Calculated properties

[TASK] interstitial H near the interface of HfO2/SiO2 on Si0.75Ge0.25(001) strained to Si, 0.4 Å into the Si0.75Ge0.25 from interface 4, the lower (001) face of Si0.75Ge0.25 against SiO2, bonded to 2 Si at charge +1, bonded to 1 Si at charge -1 (remark: one site in one model; one charge is only metastable; its depth differs with its charge; the same calculation in HSE06 missed its lab check): trap energy ET − EV for the +1/-1 transition, with respect to the Si0.75Ge0.25 valence band = -0.31 eV, trap energy ET − EV for the 0/-1 transition, with respect to the Si0.75Ge0.25 valence band = -1.26 eV
[HSE06] interstitial H near the interface of SiO2 on Si0.75Ge0.25(110) strained to Si, 0.1 Å into the Si0.75Ge0.25 from interface 2, bonded to 2 Si at charge +1, bonded to 1 Si at charge -1 (remark: one site in one model; a metastable level; its depth differs with its charge; this method missed its lab check): trap energy ET − EV for the +1/0 transition, with respect to the Si0.75Ge0.25 valence band = 0.66 eV, Ec − E(+1/0), Si0.75Ge0.25 = 0.23 eV, thermodynamic transition level ε(+1/0) relative to the valence band maximum of amorphous SiO2 = 4.53 eV, thermodynamic transition level (+1/0), energy below the conduction band minimum of amorphous SiO2 = 2.94 eV